Simulation summary

Ba<sub>2</sub>InO<sub>3</sub>Br (P4/nmm, no. 129) was studied in G0W0+BSE, where its index of refraction at 589 nm (excitons included) equals 2.066.
Within HSE06+BSE, scheelite-type LuAsO<sub>4</sub> is found to have an index of refraction at 589 nm (excitons included) of 2.003.
SrGeN<sub>2</sub> (I-42d, no. 122) was studied in HSE06+BSE, where its index of refraction at 589 nm (excitons included) equals 2.496.
Within HSE06+BSE, SiN<sub>2</sub> (Pa-3, no. 205) ([110] axis strained uniaxially by +1.5%) is found to have an index of refraction at 589 nm (excitons included) of 2.356.
SrCaI4 (P2/m) (-2% biaxial strain in the (100) plane) was studied in HSE06+BSE, where its index of refraction at 589 nm (excitons included) equals 2.139.
Within HSE06+BSE, GaAl<sub>2</sub>P<sub>3</sub> (P3m1, no. 156) (-2.4% equibiaxial strain in (0001)) is found to have an index of refraction at 589 nm (excitons included) of 3.220.
Within HSE06+BSE, AlBN<sub>2</sub> (R3m, no. 160) (+2% equibiaxial strain in (0001)) is found to have an index of refraction at 589 nm (excitons included) of 2.296.
Within HSE06+BSE, BaSr<sub>2</sub>Te<sub>3</sub> (P-3m1, no. 164) is found to have an index of refraction at 589 nm (excitons included) of 2.895.